{"formula": "MnInAl", "sg": "Fmmm", "xc": "PET-OMat-S (machine-learned potential)", "E_f [eV per atom]": -0.01}
{"formula": "ScPb2BiO6", "sg": "#225", "xc": "SevenNet-0 (machine-learned potential)", "E_f [eV per atom]": -1.61}
{"formula": "ordered Sn0.5Ge0.5Te", "sg": "#26", "xc": "MS2", "remark": "doubtful: it includes the strain energy of another functional's geometry", "E_f [eV per atom]": -0.12}
{"formula": "ordered W0.5Mo0.5S2", "sg": "#164", "xc": "rev-vdW-DF2", "E_f [eV per atom]": -1.01}
{"formula": "CoAgAl2", "sg": "#156", "xc": "MACE-MPA-0 (machine-learned potential)", "E_f [eV per atom]": -0.02}
{"formula": "CoAg2Cu", "sg": "#187", "xc": "PET-OMat-S (machine-learned potential)", "E_f [eV per atom]": 0.29}
{"formula": "In6PAs4Sb", "sg": "#156", "xc": "DFT-PBEsol", "remark": "doubtful: it includes the strain energy of another functional's geometry", "E_f [eV per atom]": -0.16}
{"formula": "ordered SrTi0.5Hf0.5O3", "sg": "#87", "xc": "DFT-PBEsol", "E_f [eV per atom]": -3.39}
{"formula": "TiVO3", "sg": "#161", "xc": "LAK", "remark": "doubtful: it includes the strain energy of another functional's geometry", "E_f [eV per atom]": -3.07}
{"formula": "Co2NiSn6", "sg": "#164", "xc": "vdW-DF-cx", "E_f [eV per atom]": -0.07}
{"formula": "TiTaRu2", "sg": "#123", "xc": "DFT-PBE", "E_f [eV per atom]": -0.55}
{"formula": "ordered AlSb0.25As0.75", "sg": "#156", "xc": "DFT-PBEsol", "E_f [eV per atom]": -0.32}